GGA-PBEsol predicts that an adsorbed niobium cluster of 3 atoms on clean monoclinic HfO<sub>2</sub>(-111) (putative global minimum, unreacted with the surface) (remark: the same calculation in r2SCAN+rVV10 missed its lab check) has a formation energy per atom relative to the bulk metal of 2.33 eV.

transition-state theory on r2SCAN+rVV10 predicts that the reaction O-WF5* + glycol → O-WF4(OCH2CH2OH)* + HF (co-reactant's ligand exchange; following O-H* + WF6 → O-WF5* + HF; the grafted W is bonded to one O of the surface) on α-cristobalite SiO<sub>2</sub>(101) at a hydroxyl coverage of 4.9 nm⁻² (one OH per silanol Si) (computational cell spanning 1.63 nm^2) (remark: this method missed its lab check on barriers) has a common logarithm of the reaction rate in s⁻¹ per open site under 1 Torr of reactant gas at 200 °C of 2.4, a common logarithm of the reaction rate in s⁻¹ per open site under 1 Torr of reactant gas at 300 °C of 1.6, a common logarithm of the reaction rate in s⁻¹ per open site under 1 Torr of reactant gas at 400 °C of 1.0, a log10 of the first-order rate constant in s⁻¹ for barrier crossing from the adsorbed state at 100 °C of 2.4, a log10 of the first-order rate constant in s⁻¹ for barrier crossing from the adsorbed state at 200 °C of 4.1 and a log10 of the first-order rate constant in s⁻¹ for barrier crossing from the adsorbed state at 300 °C of 5.1.